Calculated properties

orthorhombic ScHf4Ti in #38 | PBEsol+DMFT | highest long-lived on-site d-electron moment in the paramagnetic (PM) phase: 0.155 μB | highest instantaneous on-site magnetic moment of the d electrons: 1.641 μB | quasiparticle mass enhancement: 1.060